First-principles data

Crystal & Space group & System & Functional & Remark & Result & experiment \\
\hline
Co$_{3}$Ag$_{2}$Ru$_{3}$ & P3m1, #156 & same cell size and shape as Co$_{3}$Ag$_{2}$Cu$_{3}$ & r2SCAN meta-GGA & - & lowest Γ-point phonon frequency excluding acoustic modes (imaginary reported as negative) 42.41 cm⁻¹ & - \\
La2Zn2PSbO2 & P4mm & +1.5% uniaxial strain along [100] & GAM & - & lowest Γ-point phonon frequency excluding acoustic modes (imaginary reported as negative) 33.28 cm⁻¹ & - \\
alpha-PbO$_{2}$ & - & sheared by +1.2% between the [001] and [100] axes & r2SCAN meta-GGA & - & lowest Γ-point phonon frequency excluding acoustic modes (imaginary reported as negative) 82.44 cm⁻¹ & - \\
spinel MgV2O4 & Fd-3m & -0.8% uniaxial strain along [001] & DFT (PBEsol) & not the ground state & lowest Γ-point phonon frequency excluding acoustic modes (imaginary reported as negative) -50.20 cm⁻¹ & - \\
Cd$_{3}$ZnTe$_{4}$ & Amm2, #38 & uniaxial ε_[100] = +3%, ε$_{⊥}$ = 0 & HSE06 hybrid DFT & - & lowest Γ-point phonon frequency excluding acoustic modes (imaginary reported as negative) 33.69 cm⁻¹ & - \\
CaGaInS$_{4}$ & P4/nbm, #125 & - & r2SCAN meta-GGA & - & lowest Γ-point phonon frequency excluding acoustic modes (imaginary reported as negative) 40.28 cm⁻¹; mean electronic dielectric constant ε$_{∞}$ 5.412; directionally averaged long-wavelength refractive index 2.326; optical anisotropy Δn (n$_{e}$ − n$_{o}$) 0.279 & - \\
S & P3$_{2}$21, #154 & sheared by +3.6% between the [1-100] and [11-20] axes & HSE06+D3 & - & lowest Γ-point phonon frequency excluding acoustic modes (imaginary reported as negative) 17.40 cm⁻¹ & - \\
K$_{2}$SrSnS$_{4}$ & I-42m, #121 & under biaxial strain of -4.5% in the (001) plane & r²SCAN+D3(BJ) & - & lowest Γ-point phonon frequency excluding acoustic modes (imaginary reported as negative) 80.19 cm⁻¹; mean electronic dielectric constant ε$_{∞}$ 4.589; directionally averaged long-wavelength refractive index 2.142; optical anisotropy Δn (n$_{e}$ − n$_{o}$) 0.070 & - \\
h-BN & P63/mmc & +2.4% biaxial strain in the (0001) plane & r²SCAN+rVV10 & - & lowest Γ-point phonon frequency excluding acoustic modes (imaginary reported as negative) 58.62 cm⁻¹; Tr(κ$_{L}$)/3 at 300 K 556.3 W/mK; 300 K lattice thermal conductivity (LTC) transverse to the c axis 828.9 W/mK; direction-averaged lattice contribution to the thermal conductivity at 300 K with every element isotopically pure 653.7 W/mK & unstrained BN (hexagonal, P63/mmc): thermal conductivity 25.1 W/(m K) (ceramic, hot-pressed, density 2.0 g/cm3), thermal conductivity 400 W/(m K) (in the basal plane, 298 K, bulk, approximate) \\
CdHgSeTe & R3m & +3% biaxial strain in the (0001) plane & DFT-LDA & - & lowest Γ-point phonon frequency excluding acoustic modes (imaginary reported as negative) 20.91 cm⁻¹ & - \\
Y$_{3}$Ru$_{2}$In & P4/mmm, #123 & under biaxial strain of -2% in the (110) plane & DFT (PBEsol) & - & lowest Γ-point phonon frequency excluding acoustic modes (imaginary reported as negative) 62.06 cm⁻¹ & - \\
rhombohedral AlCl3 (aluminum chloride) & R-3, no. 148 & at 3 GPa & MACE-MPA-0+D3(BJ) (machine-learned potential) & - & lowest Γ-point phonon frequency excluding acoustic modes (imaginary reported as negative) 121.4 cm⁻¹ & - \\